Formula & Symmetry & Case & Theory & Remark & Binding-energy shift of the O 1s photoemission peak from its position in the defect-free material [eV] & Initial-state term of ΔE_B(O 1s) (defective minus perfect crystal) [eV] & Final-state term of the O 1s CLS (referenced to the defect-free bulk) [eV] \\
\hline
MgO (magnesium oxide) & Fm-3m & Al_{Mg}-Ga_{Mg} pair, charge 0, atom: O with 1 Al at 1.93 Å, 4 Mg at 1.97 to 2.34 Å and 1 Ga at 2.34 Å, 1.9 Å from the defect & r2SCAN ΔSCF & such values missed their lab check & -0.47 & -0.01 & -0.46 \\